Q: What does DFT-r2SCAN give for a (3 1 0)-oriented surface of Ir4Cu3O12 [Im-3, cubic] (remark: on the second side of (310), with the saddle 0.05 eV below the gas)?
A: The barrier to splitting gaseous H2 in r2SCAN is 0 eV.

Task: estimate the r2SCAN+rVV10 result for Ga15WSi8Te8 [C2, monoclinic].
Answer: bulk modulus 60 GPa

Task: estimate the the study of doping limits (r2SCAN, against HSE06's band edges) result for CuCdGaSe3 [Cm].
Answer: n-type doping limit below the conduction-band bottom -0.06 eV and p-type doping limit above the valence-band top -0.08 eV

Q: What does DFT-r2SCAN give for MoYC2 [Pnma, orthorhombic]?
A: The bulk modulus is 205 GPa.

Task: estimate the DFT-r2SCAN result for Zr4NaTe2Se6 [C2/m, monoclinic].
Answer: density 4.89 g/cm³, energy above competing phases 8 meV/atom, cohesive energy 4.81 eV/atom and states at Fermi level 0.38 per eV per atom

Task: estimate the DFT-r2SCAN result for the (101) surface of perovskite SrIrO3 [Pnma].
Answer: surface energy 1.30 J/m²

Task: estimate the r2SCAN+D4 result for ZrTe3 [P21/m].
Answer: magnetic moment 0.00 μB per atom

Task: estimate the HSE06 with spin-orbit coupling where it matters, averaged at 300 K, over all directions result for SnBeAg2Te4 [I-42m, tetragonal].
Answer: mean hole mass in HSE06 0.19 mₑ

Q: What does a search for surface states (r2SCAN) give for ordered Ba0.2Sr0.8O [C2/m, monoclinic] (remark: may differ on a face or cut of like energy)?
A: The theoretical reach of empty surface states into the gap is 0.28 eV, the theoretical reach of filled surface states into the gap is 0.23 eV and the theoretical part of the gap that surface states fill is 0.51 eV.

Task: estimate the DFT-r2SCAN result for a neutral Ir vacancy in LiPr2Ir2 [Immm] (remark: 4f moments left out).
Answer: change of the net moment by a vacancy 0.00 μB

Task: estimate the DFT-HSE06 result for Nb3GaO9 [Pmc2_1, orthorhombic].
Answer: theoretical band gap 4.05 eV

Task: estimate the r2SCAN+rVV10 result for RuBe8Cd31Te40 [P1, triclinic].
Answer: density 5.76 g/cm³, energy above competing phases 46 meV/atom, cohesive energy 2.70 eV/atom and states at Fermi level 0.00 per eV per atom

Task: estimate the r2SCAN+rVV10 result for Fe5Si [P-3m1, trigonal].
Answer: formation energy -0.17 eV per atom

Q: What does a search for surface states (r2SCAN) give for HoScB2O6 [R-3, rhombohedral] (remark: may differ on a face or cut of like energy; 4f levels left out)?
A: The theoretical reach of empty surface states into the gap is 0.00 eV, the theoretical reach of filled surface states into the gap is 0.52 eV and the theoretical part of the gap that surface states fill is 0.52 eV.

Q: What does DFT-r2SCAN give for a (2 3 0)-oriented surface of wurtz-stannite SnCdLi2S4?
A: The surface energy is 0.33 J/m².

Task: estimate the DFT-r2SCAN result for Rh48W15Y [Fmm2, orthorhombic].
Answer: magnetic moment 0.00 μB per atom